Computed values

compound & space group & case & method & formation energy [eV/atom] \\
\hline
hexagonal CrIr2Zn intermetallic & P6_3/mmc & no spin & r2SCAN & -0.2 \\
tetragonal Cs3AuSe (cesium gold selenide) & P4/nmm & - & r2SCAN+rVV10 & -0.9 \\
InCr2TaO8 & Imm2 & - & r2SCAN & -2.3 \\
cubic MnPdBi intermetallic & F-43m & - & r2SCAN+rVV10 & -0.3 \\
orthorhombic K2PbNi2(CN)4 & Fmm2 & no spin & r2SCAN & -0.1 \\
CaLa2C & R-3m & - & PBE & -0.1 \\
triclinic NaAl3Te5 (sodium aluminum telluride) & P1 & - & HSEsol & -0.6 \\
rhombohedral YMg3N3 (yttrium magnesium nitride) & R-3m & - & r2SCAN & -1.2 \\